Crystal & Space group & Theory & Result \\
\hline
Cs$_3$Sr$_2$PuO$_6$ & C2/m & r2SCAN shifted to the HSE06 gap & long-wavelength refractive index 1.87; high-frequency dielectric constant ε$_∞$ 3.49; real refractive index (589 nm) 1.90; long-wavelength birefringence 0.033; Δn at 589 nm 0.035; Abbe number (ν$_d$) 35 \\
ordered BaSe$_{0.5}$S$_{0.5}$ & Pmmn & r2SCAN+rVV10 & EFG V$_{zz}$ (Se) -0.77 ×10²¹ V/m²; selenium electric field gradient (EFG) asymmetry parameter 0.76; EFG V$_{zz}$ (S) 0.45 ×10²¹ V/m²; sulfur electric field gradient (EFG) asymmetry parameter 0.47; S NQCC (absolute value) 0.755 MHz; highest zero-field quadrupole resonance frequency of the S nuclei 0.391 MHz \\
Ti2VMo & Fm-3m & r²SCAN & reflectance dip wavelength 470 nm; dip reflectance 51 % \\
Ca$_7$Al$_{13}$ & P-3m1 & r²SCAN & density of states at the Fermi energy 0.45 per eV per atom \\
Mg$_5$Ag$_2$In & I4/mcm & r²SCAN & C$_{abs}$/V of a small sphere in water (400–700 nm) 6.8 μm²/μm³; C$_{abs}$/V of a small sphere in water (700–1350 nm) 1.6 μm²/μm³ \\
Bi2W3O10(TeO3)2 & C2/c & r2SCAN with spin–orbit coupling & bandgap (r2SCAN, SOC included) 3.16 eV \\
La2NiPdP2 & P-6m2 & r²SCAN & C$_{abs}$/V of a small sphere in water (400–700 nm) 15 μm²/μm³; C$_{abs}$/V of a small sphere in water (700–1350 nm) 4.7 μm²/μm³ \\
V$_2$PdGa & P4/mmm & r²SCAN & ħω_p 4.28 eV; rms Fermi velocity ⟨v_F²⟩^(1/2) 4.78 ×10⁵ m/s; ρ·λ 13.4 ×10⁻¹⁶ Ω m²; ω$_p$,min 3.92 eV; max. plasma freq. 4.45 eV; ρλ product along the best axis 11.9 ×10⁻¹⁶ Ω m² \\
SrCaCoF$_7$ & Pnma & r2SCAN+U & ratio of bulk modulus to shear modulus 2.53; longitudinal sound velocity 5.28 km/s; transverse sound velocity 2.69 km/s; v$_m$ 3.01 km/s; Debye temp. 370 K; κ$_L$,min 1.0 W/(m K) \\
W$_3$Mn & Pm-3n & r²SCAN & magnetic moment per atom 0.00 μ_B/atom \\
Te & R-3m & r2SCAN+rVV10 & density of states at the Fermi energy 0.54 per eV per atom \\
Mg$_3$Ag$_4$Sn$_2$ & C2/m & r²SCAN & calculated band gap 0.00 eV \\
LaPtZnAl2 & P4/nmm & r²SCAN & calculated band gap 0.00 eV \\
Au$_2$O$_2$(SO$_4$) & Pc & r²SCAN & average net Bader charge per Au atom 1.28 e; average net Bader charge per S atom 4.06 e; average net Bader charge per O atom -1.10 e \\
CsTlCu$_2$I$_4$ & I222 & r2SCAN+rVV10 & EFG V$_{zz}$ (Cs) 3.76 ×10²¹ V/m²; cesium electric field gradient (EFG) asymmetry parameter 0.64; Cs NQCC (absolute value) 0.312 MHz; highest zero-field quadrupole resonance frequency of the Cs nuclei 0.064 MHz; EFG V$_{zz}$ (Tl) -6.94 ×10²¹ V/m²; thallium electric field gradient (EFG) asymmetry parameter 0.16 \\
C21H21NO & P1 & HSE & calculated smallest valence-to-conduction band separation at the same k-point 3.64 eV; calculated E$_{gap}$ with SO coupling 3.52 eV \\
Ca$_4$CuAuN$_2$ & Amm2 & r²SCAN & Cu 3d orbital occupancy per atom 9.9; centre of gravity of the occupied Cu 3d states with respect to the Fermi energy -2.32 eV; Au 5d orbital occupancy per atom 9.9; centre of gravity of the occupied Au 5d states with respect to the Fermi energy -4.50 eV; N 2p orbital occupancy per atom 4.8; centre of gravity of the occupied N 2p states with respect to the Fermi energy -1.47 eV \\
Sr$_3$ScV$_2$O$_9$ & P-3m1 & r2SCAN+U & ħω_p (intraband, unscreened) 1.55 eV; lowest bulk plasmon energy 0.97 eV; photon-energy span of the clear window above the plasmon 1.48 eV; total solar absorptance of an opaque surface 79 %; visible light transmittance of a 10 nm film 87 %; absorptive part ε$_2$ of the interband dielectric function averaged from 800 to 2500 nm 1.6 \\
MgFe$_2$AsO$_4$ & C2/c & r2SCAN+U & O 2p orbital occupancy per atom 5.2; centre of gravity of the occupied O 2p states with respect to the Fermi energy -5.23 eV \\
MgCdGeCl$_6$ & P4$_2$nm & r2SCAN+rVV10 & in-plane (ab) electron effective mass 0.69 m_0; electron mass parallel to the c-axis 25 m_0 \\
Y$_2$Ag$_3$MgSe$_6$ & C2/m & r²SCAN & mean Ag Bader volume 20.3 Å^3; mean Y Bader volume 15.1 Å^3; mean Mg Bader volume 6.5 Å^3; mean Se Bader volume 31.1 Å^3 \\
Cs3KNa2As2 & P3m1 & r2SCAN+rVV10 & cell volume per atom 37.4 Å³ per atom \\
Ti3Ni2Pd2As4 & Pm & r²SCAN & C44 61.2 GPa; C55 48.7 GPa; C66 76.0 GPa; C15 -0.3 GPa; C25 1.8 GPa; C35 2.0 GPa \\
CuInAl$_4$S$_8$ & R3m & r2SCAN with spin–orbit coupling & spin splitting of the valence band 11 meV; spin-splitting energy ΔE (CB) 0.00 meV \\
V$_2$O$_2$F$_3$ & P-1 & r2SCAN+U & C44 41.0 GPa; C55 41.2 GPa; C66 121 GPa; C14 -9.3 GPa; C15 -9.7 GPa; C16 6.3 GPa \\
Ba$_2$PdOsO$_6$ & C2/m & r²SCAN & magnetic moment per atom 0.00 μ_B/atom \\
HfCoSi$_3$ & Cmmm & r²SCAN & average net Bader charge per Hf atom 1.70 e; average net Bader charge per Co atom -1.53 e; average net Bader charge per Si atom -0.05 e \\
Nb$_2$NiS$_4$ & Pnnm & r²SCAN & volume dependence of the magnetic moment, ∂ln m/∂ln V 0.56; hydrostatic bulk modulus 103 GPa \\
Ca$_2$AgRh$_3$O$_8$ & R3m & r²SCAN & cell volume per atom 12.9 Å³ per atom \\
VRuAg$_2$ & P4/nmm & r²SCAN & EFG V$_{zz}$ (V) 2.10 ×10²¹ V/m²; vanadium electric field gradient (EFG) asymmetry parameter 0.00; V NQCC (absolute value) 2.64 MHz; highest zero-field quadrupole resonance frequency of the V nuclei 0.567 MHz; EFG V$_{zz}$ (Ru) 4.18 ×10²¹ V/m²; ruthenium electric field gradient (EFG) asymmetry parameter 0.00 \\
Heusler InCu$_2$Ce & - & r²SCAN & average net Bader charge per Ce atom 1.31 e; average net Bader charge per Cu atom -0.55 e; average net Bader charge per In atom -0.21 e \\
CoSbSe & Pmn2$_1$ & r²SCAN & mean Co Bader volume 12.1 Å^3; mean Sb Bader volume 21.9 Å^3; mean Se Bader volume 21.7 Å^3 \\